Crystal	System	Theory	Remark	Result
gaseous CoBr2	name: cobalt dibromide	ωB97X-D3(BJ)	-	E_ZPE 0.047 eV
gaseous AlHCl	name: chlorohydridoaluminium	ωB97X-D3(BJ)	-	E_ZPE 0.182 eV
gaseous GaCl(NEtMe)	name: chloro(ethylmethylamido)gallium	ωB97X-D3(BJ)	-	E_ZPE 3.049 eV
gaseous Ru(C6H6)2⁻	doublet, rearranged, anion of: bis(benzene)ruthenium	ωB97X-D3(BJ)	the ion is at best metastable	E_ZPE 5.421 eV
gaseous AlCl2(SMe)⁻	doublet, anion of: dichloro(methanethiolato)aluminium	ωB97X-D3(BJ)	-	E_ZPE 1.144 eV; lowest harmonic vibrational frequency 63 1/cm; highest ν_harm 3145 1/cm
gaseous B2Br4⁺	doublet, cation of: diboron tetrabromide	ωB97X-D3(BJ)	-	E_ZPE 0.289 eV; lowest harmonic vibrational frequency 36 1/cm; highest ν_harm 997 1/cm
gaseous Ir(hfac)(CO)2⁺	doublet, cation of: dicarbonyl(hexafluoroacetylacetonato)iridium	ωB97X-D3(BJ)	-	E_ZPE 2.351 eV
gaseous HfBr(NMe2)2⁺	singlet, cation of: bromobis(dimethylamido)hafnium	ωB97X-D3(BJ)	-	E_ZPE 4.519 eV
gaseous Mo(C4H6)(CO)3⁻	doublet, anion of: (butadiene)tricarbonylmolybdenum	ωB97X-D3(BJ)	-	E_ZPE 3.034 eV
gaseous WO2Br⁻	singlet, anion of: bromodioxotungsten	ωB97X-D3(BJ)	-	E_ZPE 0.171 eV
gaseous (CH2SiH2)2	name: 1,3-disilacyclobutane	ωB97X-D3(BJ)	-	E_ZPE 2.395 eV
gaseous Mo(CO)(PH3)⁺	sextet, cation of: carbonyl(phosphine)molybdenum	ωB97X-D3(BJ)	-	E_ZPE 0.936 eV; lowest harmonic vibrational frequency 41 1/cm; highest ν_harm 2539 1/cm
gaseous AlI⁺	doublet, cation of: aluminium monoiodide	ωB97X-D3(BJ)	-	E_ZPE 0.025 eV; ωe 399 1/cm
gaseous InHF2⁻	doublet, anion of: difluorohydridoindium	ωB97X-D3(BJ)	-	E_ZPE 0.216 eV
gaseous HfI(NMe2)	name: (dimethylamido)iodohafnium	ωB97X-D3(BJ)	-	E_ZPE 2.251 eV
gaseous SnH2⁻	doublet, anion of: tin dihydride	ωB97X-D3(BJ)	-	E_ZPE 0.245 eV
gaseous Ta(SiMe3)F4	name: tetrafluoro(trimethylsilyl)tantalum	ωB97X-D3(BJ)	-	E_ZPE 3.295 eV
gaseous Sc(OH)	name: hydroxoscandium	ωB97X-D3(BJ)	-	E_ZPE 0.330 eV
gaseous RhF2Cl⁺	quartet, cation of: chlorodifluororhodium	ωB97X-D3(BJ)	-	E_ZPE 0.152 eV
gaseous SiClI⁻	doublet, anion of: chloroiodosilylene	ωB97X-D3(BJ)	-	E_ZPE 0.050 eV
gaseous CuCl(N2)⁺	doublet, cation of: chloro(dinitrogen)copper	ωB97X-D3(BJ)	-	E_ZPE 0.226 eV
gaseous Si(SiCl3)⁻	triplet, anion of: (trichlorosilyl)silicon	ωB97X-D3(BJ)	-	E_ZPE 0.164 eV; lowest harmonic vibrational frequency 112 1/cm; highest ν_harm 546 1/cm
gaseous HfF2(NH3)⁺	doublet, cation of: amminedifluorohafnium	ωB97X-D3(BJ)	-	E_ZPE 1.146 eV; lowest harmonic vibrational frequency 42 1/cm; highest ν_harm 3516 1/cm
gaseous ZrOBr	name: bromooxozirconium	ωB97X-D3(BJ)	-	E_ZPE 0.090 eV
gaseous LuO	name: lutetium monoxide	ωB97X-D3(BJ)	-	E_ZPE 0.054 eV; ωe 879 1/cm
gaseous Mo(O)Et⁺	singlet, rearranged, cation of: ethyloxomolybdenum	ωB97X-D3(BJ)	a ground state's spin is unsure	E_ZPE 1.816 eV
gaseous Ga(SMe)3⁺	doublet, cation of: tris(methanethiolato)gallium	ωB97X-D3(BJ)	-	E_ZPE 3.202 eV
gaseous MnBr(CO)5	name: bromopentacarbonylmanganese	ωB97X-D3(BJ)	-	E_ZPE 1.212 eV
gaseous W(vinyl)F5	name: pentafluoro(vinyl)tungsten	ωB97X-D3(BJ)	-	E_ZPE 1.477 eV
gaseous Rh(SiH3)⁻	doublet, anion of: (silyl)rhodium	ωB97X-D3(BJ)	-	E_ZPE 0.629 eV; lowest harmonic vibrational frequency 370 1/cm; highest ν_harm 2038 1/cm
gaseous [(AlBr3)2]⁻	doublet, rearranged, anion of: aluminium tribromide dimer	ωB97X-D3(BJ)	-	E_ZPE 0.206 eV; lowest harmonic vibrational frequency 17 1/cm; highest ν_harm 461 1/cm
gaseous PtOCl2⁻	doublet, anion of: dichlorooxoplatinum	ωB97X-D3(BJ)	-	E_ZPE 0.112 eV